Calculated properties

- amorphous-phase InGaZnO4, Zn atom (bonded to 4 O; 3.74 Å from the defect) at an O vacancy holding one H (charge -1; as H on metal; the missing O was bonded to 1 Ga and 2 Zn; nearest metals Zn at 1.9 Å, Ga at 2.0 Å, Zn at 2.1 Å, Ga at 2.6 Å and Zn at 2.9 Å): LAK on r2SCAN geometries (remark: such values missed their lab check; a learned potential made the glass; metals trap two of the electrons, and in HSE06 such forms are almost never as stable as charge +1; includes a lasting rearrangement of the glass) C_Q(⁶⁷Zn) 23.3 MHz
- dried amorphous SiO2, with strained, exposed Si and 1.4 free OH per nm², O atom (bonded to C and Si, and to Si of the surface) of intact adsorbed SiMe3(OMe), coverage 0.69 per nm²: PBEsol ΔSCF on r2SCAN+rVV10 geometries (remark: not checked against measurements; one small patch, and a learned potential made the glass; the surface is metastable, as it has a lower form) core-level O 1s binding-energy shift (relative to O bonded to C and Si in gaseous SiMe3(OMe)) 2.39 eV